According to HSE06 on r2SCAN geometries, an O atom (bonded to 1 In, 1 Ga and 2 Zn at 1.87 to 2.32 Å) in InGaZnO4 quenched into the amorphous state at 3 K ps⁻¹ (defect-free, quenched sample 1) (remark: such values missed their lab check; a learned potential made the glass) has a C_Q (e²qQ/h) of ¹⁷O of -2.38 MHz.